Simulation summary

alpha-Al2O3 (space group R-3c), Ge on Al's site next to Zn on Al's site, charge -1, spin 1/2, about C3 symmetry, nucleus: Al with 6 O at 1.83 to 1.99 Å, 2.82 Å from the atom with the most spin, mean of 3 alike | HSE06 (remark: this charge is never the stable one) | e²qQ/h of ²⁷Al 3.13 MHz | η_EFG 0.37 | site spin magnetisation (Voronoi-cell integration) -0.001 electrons | integrated p spin density inside the atomic PAW sphere -0.001 electrons